Computed values

orthorhombic Sc2TiO5 [Pnma, #62] | HSE06 | ΔH_f -3.50 eV per atom
orthorhombic MoGe2 [Pnma, #62] | r²SCAN+rVV10 | ΔH_f -0.18 eV per atom
CaGa2P2 [P63/mmc] | r2SCAN | ΔH_f -0.81 eV per atom
Ba7In3O2 [I4/mmm] | r²SCAN+rVV10 | ΔH_f -1.23 eV per atom